DFT results

sapphire (Al2O3), pair made of a Zn atom occupying an Al lattice site and a Zn atom occupying an Al lattice site, charge +1, spin 3/2, about C1 symmetry, nucleus: Al with 6 O at 1.83 to 1.98 Å, 1.95 Å from the atom with the most spin by DD-PBE0 on HSE06 geometries (remark: the ground state is unsure) → quadrupole coupling eQVzz/h of ²⁷Al 3.25 MHz, net spin on the atom (in its Voronoi cell) -0.013 electrons
2H-AlN, pair made of an Y atom occupying an Al lattice site and a missing Al atom, charge -2, spin 1/2, about Cs symmetry, nucleus: Al with 5 N at 1.86 to 2.23 Å, 1.86 Å from the atom with the most spin by DD-PBE0 on HSE06 geometries → quadrupole coupling eQVzz/h of ²⁷Al 8.88 MHz, net spin on the atom (in its Voronoi cell) -0.009 electrons